Simulation summary

Compound	Symmetry	System	Functional	Remark	Calculated widest DOS gap near the Fermi level E_F [eV]
Co4B6O13	I-43m, #217	substitutional Fe on the Co site, 1 in 8	HSE06 hybrid DFT	not the ground state; doubtful	2.353